First-principles data

SnGeO₄ (space group I4₁md) was studied in rigid-ion Morse (force field), where its volume equals 10.7 Å3/atom.

Within PBEsol, the (100) surface of SiGe (space group Iba2) (10.2 Å film, hydrogen-capped) is found to have a γ (relative to bulk and molecular H₂) of 0.239 J/m².

Within vdW-DF-C09, Bi substituting for Sn in ZrSnSe4 (space group P2/m) (1 in 4) (remark: doubtful) is found to have a N(E) within ~0.4 eV of E_F of 0.265 states/eV per atom.

Ge₃Si₃N₈ (space group R-3m) was studied in PBE0@PBE, where its calculated largest energy gap near the Fermi level equals 3.513 eV and its calculated HOMO-LUMO energy gap ΔE_HL equals 3.513 eV.